First-principles data

amorphous In-Ga-O with In:Ga = 2:1, O atom (of those within 4 Å) whose 1s level changes most at an O vacancy (charge +2) by r²SCAN with a full core hole (remark: such values missed their lab check; a learned potential made the glass; some sites aren't minima in HSE06; some sites include a lasting rearrangement of the glass) => 1σ spread of the O K-edge absorption centroid over 35 sites 0.27 eV, centroid of the O K-edge X-ray absorption spectrum from 528 to 548 eV, broadened by 1 eV, aligned to the experimental peak of ZnO and averaged over the 11 O sites coordinated by 2 In and 1 Ga 538.48 eV, centroid of the O K-edge X-ray absorption spectrum from 528 to 548 eV, broadened by 1 eV, aligned to the experimental peak of ZnO and averaged over the 7 O sites coordinated by 2 In and 2 Ga 538.69 eV, O K-edge XAS centroid (528–548 eV, 1 eV broadening, calibrated to the measured ZnO peak, averaged over the 5 O sites bonded to 3 In) 538.30 eV, centroid of the O K-edge X-ray absorption spectrum from 528 to 548 eV, broadened by 1 eV, aligned to the experimental peak of ZnO and averaged over the 6 O sites coordinated by 3 In and 1 Ga 538.31 eV, centroid of the O K-edge X-ray absorption spectrum from 528 to 548 eV, broadened by 1 eV, aligned to the experimental peak of ZnO and averaged over the 4 O sites coordinated by 1 In and 2 Ga 538.82 eV
amorphous In-Ga-Zn-O (In:Ga:Zn = 4:1:1), O atom (of those within 4 Å) whose 1s level changes most at an O vacancy (charge +2) by r²SCAN with half a core hole (remark: such values missed their lab check; a learned potential made the glass; some sites include a lasting rearrangement of the glass) => 1σ spread of the O K-edge absorption centroid over 31 sites 0.34 eV, centroid of the O K-edge X-ray absorption spectrum from 528 to 548 eV, broadened by 1 eV, aligned to the experimental peak of ZnO and averaged over the 5 O sites coordinated by 2 In and 1 Ga 538.59 eV, O K-edge NEXAFS centroid position (528 to 548 eV, broadened by 1 eV, energy axis calibrated on the experimental ZnO peak, mean of the 4 absorbing sites with a first coordination shell of 2 In, 1 Ga and 1 Zn) 538.56 eV, O K-edge XAS centroid (528–548 eV, 1 eV broadening, calibrated to the measured ZnO peak, averaged over the 5 O sites bonded to 3 In) 538.21 eV, O K-edge XAS centroid (528–548 eV, 1 eV broadening, calibrated to the measured ZnO peak, averaged over the 6 O sites bonded to 4 In) 538.13 eV, O K-edge NEXAFS centroid position (528 to 548 eV, broadened by 1 eV, energy axis calibrated on the experimental ZnO peak, mean of the 4 absorbing sites with a first coordination shell of 1 In, 1 Ga and 1 Zn) 538.84 eV
amorphous Ga-Zn-O with Ga:Zn = 1:2, random O atom, defect-free by LAK with a full core hole on r²SCAN geometries (remark: such values missed their lab check; a learned potential made the glass) => 1σ spread of the O K-edge absorption centroid over 56 sites 0.19 eV, centroid of the O K-edge X-ray absorption spectrum from 528 to 548 eV, broadened by 1 eV, aligned to the experimental peak of ZnO and averaged over the 12 O sites coordinated by 2 Ga and 1 Zn 538.69 eV, centroid of the O K-edge X-ray absorption spectrum from 528 to 548 eV, broadened by 1 eV, aligned to the experimental peak of ZnO and averaged over the 5 O sites coordinated by 2 Ga and 2 Zn 538.66 eV, centroid of the O K-edge X-ray absorption spectrum from 528 to 548 eV, broadened by 1 eV, aligned to the experimental peak of ZnO and averaged over the 11 O sites coordinated by 1 Ga and 2 Zn 538.59 eV, centroid of the O K-edge X-ray absorption spectrum from 528 to 548 eV, broadened by 1 eV, aligned to the experimental peak of ZnO and averaged over the 18 O sites coordinated by 1 Ga and 3 Zn 538.61 eV, O K-edge XAS centroid (528–548 eV, 1 eV broadening, calibrated to the measured ZnO peak, averaged over the 6 O sites bonded to 4 Zn) 538.54 eV